DFT results

freestanding (001)-oriented HfO2 thin film 6 cation layers thick, cut from the ferroelectric orthorhombic Pca2_1 phase, P ∥ c, 1×2 lateral cell, 2 OH⁻ on the positive end and 2 H⁺ on the negative end, 1 Hf replaced by Al and 1 O replaced by F per 52 Å² cell, dopants in the central layers / LDA on r²SCAN+rVV10 geometries (remark: not checked against measurements; includes a rearrangement of a face) / solution energy (taking up corundum and HF and giving off monoclinic HfO2 and H2O): -0.405 eV per Al
m-ZrO2 (001) slab in vacuum (P21/c, 6 cation layers), Al,F co-doped 2×1 cell, 1 Al on Zr and 1 F on O per 54 Å² cell, bare, dopants in the second cation layer / PBEsol on r²SCAN+rVV10 geometries (remark: not checked against measurements) / solution energy (taking up corundum and HF and giving off monoclinic ZrO2 and H2O): -0.235 eV per Al / change on doping in the vacuum-level step (face near the dopants minus far face): -0.04 eV